Computed values

LDA gives (Ga, F) co-substituted perovskite BaZrO3 (1 Ga on Zr sites and 1 F on O sites per 8 formula units) (lowest-energy configuration found, zero stress, space group P1, pseudocubic axes with a ≤ b ≤ c) (remark: not checked against measurements; functionals disagree on whether it's polar; its symmetry isn't settled; includes local shifts around the defects) an average Zr polar off-centering along a of 0.001 Å, a mean polar off-centring of zirconium along the b axis of 0.000 Å and an average polar displacement of Zr along c of 0.026 Å.
r2SCAN+rVV10 gives a perovskite BaZrO3 supercell of 8 formula units with 1 Zr replaced by Mg and 1 O removed (lowest-energy configuration found, zero stress, space group P4mm, pseudocubic axes with a ≤ b ≤ c) (remark: not checked against measurements; functionals disagree on whether it's polar; its symmetry isn't settled; includes local shifts around the defects) an average Zr polar off-centering along a of 0.000 Å, a mean polar off-centring of zirconium along the b axis of 0.000 Å, an average polar displacement of Zr along c of 0.044 Å and a polarization P from ionic displacements and formal charges of 4.4 μC/cm².